Simulation summary

A (11-20)-oriented surface of HT-LiCoO2 (8.4 Å film) was studied in LAK, where its theoretical band gap Eg equals 0.52 eV.